DFT results

r2SCAN meta-GGA gives monoclinic lanthanum tungsten molybdenum carbide La2WMoC3 (No. 8) a 5d-projected electron count per La site in the occupied bands of 2.1, a 4f-projected electron count per La site in the occupied bands of 0.2, an E_F-referenced center of mass of the occupied La 4f partial DOS of -1.87 eV, a 5d-projected electron count per W site in the occupied bands of 4.7, a 4d-projected electron count per Mo site in the occupied bands of 5.0 and an E_F-referenced center of mass of the occupied Mo 4d partial DOS of -2.85 eV.
r²SCAN+rVV10 gives tetragonal francium ruthenium oxide Fr4RuO4 (No. 87) a 4d-projected electron count per Ru site in the occupied bands of 6.0, a Ru 4d-band center vs. VBM (occupied states) of -3.05 eV, a 2p-projected electron count per O site in the occupied bands of 5.1 and an O 2p-band center vs. VBM (occupied states) of -2.61 eV.
r2SCAN meta-GGA gives LaPdBN (P4/nmm) an electronic density of states at the Fermi level N(E_F) of 0.39 per eV per atom.
r2SCAN meta-GGA predicts that cubic intermetallic Ti3Pd (No. 223) has an average spin moment m_s per Ti site including the moments it induces of 0.56 μB.
r²SCAN+U predicts that trigonal lead chromium rhenium oxide PbCrReO6 (No. 149) has a net magnetic moment μ of 0.00 μB per atom.
r2SCAN meta-GGA predicts that monoclinic intermetallic V2Cr8Fe (No. 12) has an average Bader charge of V of 0.41 e, an average Bader charge of Cr of -0.04 e and an average Bader charge of Fe of -0.51 e.
r2SCAN meta-GGA predicts that hexagonal intermetallic LaRh3Sn2 (No. 191) has a lanthanum 5d density of states at the Fermi energy per eV per lanthanum atom of 0.51, a lanthanum 4f density of states at the Fermi energy per eV per lanthanum atom of 0.050, a rhodium 4d density of states at the Fermi energy per eV per rhodium atom of 0.31, a tin 5s density of states at the Fermi energy per eV per tin atom of 0.053 and a tin 5p density of states at the Fermi energy per eV per tin atom of 0.32.
r2SCAN meta-GGA predicts that tetragonal intermetallic VRu4Ga3 (No. 139) has a ΔH_f of -0.45 eV/atom.
r²SCAN+rVV10 gives monoclinic calcium gallium telluride CaGa6Te10 (No. 5) a calculated smallest valence-to-conduction band separation at the same k-point of 1.40 eV and a calculated band gap including spin-orbit coupling of 1.04 eV.
r²SCAN+rVV10 predicts that Cs3Sc2ThTe6 (C2/m) has a scandium 3d density of states at the Fermi energy per eV per scandium atom of 1.49, a thorium 6d density of states at the Fermi energy per eV per thorium atom of 1.23, a thorium 5f density of states at the Fermi energy per eV per thorium atom of 0.20, a tellurium 5s density of states at the Fermi energy per eV per tellurium atom of 0.004 and a tellurium 5p density of states at the Fermi energy per eV per tellurium atom of 0.058.
r2SCAN meta-GGA gives hexagonal intermetallic La6RhSn2 (No. 189) an atomic volume of 31.8 Å^3/atom.
r2SCAN meta-GGA predicts that rhombohedral Ag6GeF12 (No. 148) has a relative change in magnetic moment per unit volumetric strain, (dM/M)/(dV/V) of -0.02 and a bulk modulus of 62.4 GPa.